First-principles data

ScNbRuRh (No. 216) was studied in r²SCAN, where its electrons per atom (filled shells, Rh 4d) equals 8.3 and its band centre from the Fermi level (filled shells, Rh 4d) equals -3.53 eV.
PtInSn (F-43m) was studied in r²SCAN, where its electrons per atom (filled shells, Sn 5s) equals 1.4, its band centre from the Fermi level (filled shells, Sn 5s) equals -7.53 eV, its electrons per atom (filled shells, Sn 5p) equals 2.5 and its band centre from the Fermi level (filled shells, Sn 5p) equals -3.67 eV.